{"compound": "rhombohedral Co₄Ti₃Mg", "space_group": "R3̄m", "system": "palladium incorporated on the cobalt sublattice (Pd_Co) (next to 6 Co, 1 Mg and 7 Ti), sublattice concentration 1/16", "method": "r2SCAN+rVV10", "remark": "doubtful: it includes the strain energy of another functional's geometry", "substitutional energy [eV]": -0.32}